First-principles data

Crystal, Symmetry, System, Functional, Result
ScHfAs2, "I4_1/amd, tetragonal", -, r2SCAN meta-GGA, resistivity times mean free path along worst axis 18.3 ×10⁻¹⁶ Ω m²
Sc3Au2In2, Cmmm, -, r2SCAN meta-GGA, elastic constant (C11) 125 GPa; elastic constant (C12) 80.5 GPa; elastic constant (C13) 67.7 GPa; elastic constant (C22) 155 GPa; elastic constant (C23) 35.6 GPa; elastic constant (C33) 124 GPa
YPdZnIn, "F-43m, cubic", -, r2SCAN meta-GGA, energy of formation -0.64 eV per atom
Mg6Pd5Sn, "Immm, orthorhombic", -, r2SCAN meta-GGA, shear modulus 29.2 GPa; Young's modulus 79.2 GPa; Poisson ratio 0.36; density 6.60 g/cm³; hydrostatic bulk modulus 92.2 GPa; universal anisotropy index 5.5
GdRuIrSi2, "I-4m2, tetragonal", -, HSE06 hybrid DFT, calculated band gap 0.00 eV
K2RuW3O12, "R-3m, rhombohedral", -, r2SCAN meta-GGA, mean Bader charge (K) 0.93 e; mean Bader charge (Ru) 2.04 e; mean Bader charge (W) 3.17 e; mean Bader charge (O) -1.12 e
RbLaGeSe4, P21, -, r²SCAN+rVV10 shifted to the HSE06 gap, refractive index at 589 nm (nearly perpendicular to the ab plane) 2.42; refractive index at 589 nm (at 7° from a) 2.57; refractive index at 589 nm (along b) 2.58
Ga2SnSb, "I-42d, tetragonal", -, r²SCAN+rVV10, reflectance (450 nm) 35 %; reflectance (550 nm) 29 %; reflectance (633 nm) 30 %; reflectance (650 nm) 29 %
RuSn, "Pm-3m, cubic", -, r2SCAN meta-GGA, energy of formation -0.06 eV per atom
Li2PdP2O7, "Imma, orthorhombic", -, r²SCAN shifted to the HSE06 gap, refractive index at long wavelengths 1.69; electronic permittivity 2.87; refractive index at 589 nm 1.72; birefringence at long wavelengths 0.075; birefringence at 589 nm 0.086; Abbe number 36
Sc3Ag2Sn4, "C2/m, monoclinic", 119Sn Mössbauer effect, r2SCAN meta-GGA, mean isomer shift against CaSnO3 or SnO2 2.01 mm/s
Ag2(NO3)Br, "Pnma, orthorhombic", -, r2SCAN meta-GGA, mean electron mass 1.30 electron masses
ScCo6Ga6, "Immm, orthorhombic", -, r2SCAN meta-GGA, plasma frequency 2.44 eV; rms Fermi velocity 2.39 ×10⁵ m/s; resistivity times mean free path 22.1 ×10⁻¹⁶ Ω m²; lowest plasma frequency 2.21 eV; highest plasma frequency 2.68 eV; resistivity times mean free path along best axis 20.5 ×10⁻¹⁶ Ω m²
La3Ni2Cu2Si4, Immm, -, r2SCAN meta-GGA, mean Bader charge (La) 1.51 e; mean Bader charge (Ni) -0.52 e; mean Bader charge (Cu) -0.57 e; mean Bader charge (Si) -0.58 e
Ce2Si7, "Cmmm, orthorhombic", -, r2SCAN meta-GGA, elastic constant (C44) 94.5 GPa; elastic constant (C55) 43.5 GPa; elastic constant (C66) 98.5 GPa
Ag3CdF6, "P2_1/c, monoclinic", -, r2SCAN meta-GGA, nearest neighbours (Ag–F) 2.12 Å; nearest neighbours (Cd–F) 2.18 Å
Zr6Ru5Ir, "Immm, orthorhombic", -, r2SCAN meta-GGA, calculated band gap 0.00 eV
RbKFe4S6, "Amm2, orthorhombic", -, r2SCAN meta-GGA, mean spins with what they induce (Fe) 3.71 μB
Bi3Te4O10Cl5, C2/m, -, r²SCAN+rVV10, electron mass (along b) 0.28 m_e; electron mass (at 2° from a) 1.2 m_e; electron mass (at 2° from the normal to the ab plane) 7.7 m_e
Ca3Cu4Ge4, "Immm, orthorhombic", -, r2SCAN meta-GGA, "electrons per atom (filled shells, Cu 3d) 9.7; band centre from the Fermi level (filled shells, Cu 3d) -2.98 eV; electrons per atom (filled shells, Ge 4s) 1.6; band centre from the Fermi level (filled shells, Ge 4s) -8.40 eV; electrons per atom (filled shells, Ge 4p) 3.6; band centre from the Fermi level (filled shells, Ge 4p) -2.36 eV"
Mn3O2F4, "P4_2/mnm, tetragonal", -, r²SCAN+U, bulk modulus 104 GPa
Fr2HgPo2, C2/m, -, r²SCAN+rVV10, electron density of states mass 0.25 m_e; effective density of conduction states at 300 K 3.2e+18 per cm³; distance to the next conduction band 1.43 eV; hole mass 0.67 m_e; hole density of states mass 0.70 m_e; effective density of valence states at 300 K 1.5e+19 per cm³
Ca2MgIn6, "P-3m1, trigonal", -, r2SCAN meta-GGA, field gradient Vzz (Ca) 0.81 ×10²¹ V/m²; field gradient's asymmetry (Ca) 0.00; quadrupole coupling size (Ca) 0.799 MHz; highest NQR line (Ca) 0.171 MHz; field gradient Vzz (Mg) -0.60 ×10²¹ V/m²; field gradient's asymmetry (Mg) 0.00
VRhAl2, "P4/mmm, tetragonal", -, r2SCAN meta-GGA, absorption of a small sphere in water (400 to 700 nm) 14 μm²/μm³; absorption of a small sphere in water (700 to 1350 nm) 3.2 μm²/μm³